DFT results

trigonal IrTeCl [No. 147]
functional: r²SCAN+D4
ΔH_f: -0.42 eV per atom

orthorhombic MoCl3 (molybdenum chloride) [No. 70], transition: Néel
functional: r²SCAN+U+rVV10 fit to orders, Monte Carlo
T_N from exchange constants fitted to spin-configuration energies: 58 K